At the MACE-MPA-0 (machine-learned potential) level, BaPdSiGe2 [I4mm] shows a lowest zone-center optical phonon frequency (negative if imaginary) of 92.94 cm^-1.
According to GGA-PBEsol, Sr6S5Se [C2/m] has a static dielectric constant of 12.
According to r²SCAN, Ag2Ta3 [#69] has a volumetric mass density of 14.37 g/cm3, an average distance from each atom to its closest neighbor of 2.809 Å and a mean interatomic distance between silver and its 14 nearest neighbouring atoms of 3.030 Å.
At the GGA-PBEsol level, EuLaPo2 [#123] (remark: doubtful) shows a DOS near E_F (about ±0.4 eV) of 0.950 states/eV per atom and an energy relative to the composition-weighted average of EuPo and LaPo in their Fm-3m forms of 3.729 meV/atom.
According to HISS, C2Nb3 [#160] has a DOS near E_F (about ±0.2 eV) of 0.338 states/eV per atom.
At the PET-OMat-S (machine-learned potential) level, Zr3CoNi2Zn3 [P-62m] shows a lowest zone-center optical phonon frequency (negative if imaginary) of 107.5 cm^-1.
At the GGA-PBEsol level, ScCu4In [F-43m] shows a longitudinal wave velocity of the polycrystalline aggregate of 5.209 km/s, a v_t (polycrystal) of 2.885 km/s and a Debye characteristic temperature from elastic data of 395.4 K.
At the DFT-LDA level, GaMnV [#107] shows a DOS near E_F (about ±0.2 eV) of 1.072 states/eV per atom and an average Fermi velocity of 2.037 10⁵ m/s.